Computed values

According to r²SCAN, FePt2Ni (P4/mmm) has a net spin moment of 1.29 Bohr magnetons per atom. At the SCAN level, orthorhombic CrO4V (-0.5% [001] uniaxial strain) shows a net spin moment of 0.50 Bohr magnetons per atom. At the GGA-PBE level, Cu2SeSO8 (Amm2) shows a net spin moment of 0.17 Bohr magnetons per atom. According to optB86b-vdW, Ni5Th (P6/mmm) has a net spin moment of 0.15 Bohr magnetons per atom. According to AM05, CuMn2S4 (Fd-3m) (at 1.5 GPa) has a net spin moment of 0.80 Bohr magnetons per atom. According to PBEsol+U, CoKO2 (I-4) (biaxially strained by -1.5% in the (001) plane) has a net spin moment of 0.00 Bohr magnetons per atom. According to PBE+U, F6Li2Mn (P-31c) (+4.5% [0001] uniaxial strain) has a net spin moment of 0.33 Bohr magnetons per atom. According to GGA-PBEsol, Bi2MnFeO6 (R3) (-3% biaxial strain in the (0001) plane) has a net spin moment of 0.70 Bohr magnetons per atom. According to GGA-PBE, Bi2BrDyO4 (P4/mmm) has a net spin moment of 0.63 Bohr magnetons per atom. At the DFT-LDA level, HfO6SiV (P3m1) (P = 10 GPa) shows a net spin moment of 0.11 Bohr magnetons per atom. At the GGA-PBE level, Br2Cl4K2Os (Imm2) (P = 2 GPa) shows a net spin moment of 0.22 Bohr magnetons per atom. According to RPBE, FeMnNi2 (I-4m2) has a net spin moment of 1.85 Bohr magnetons per atom.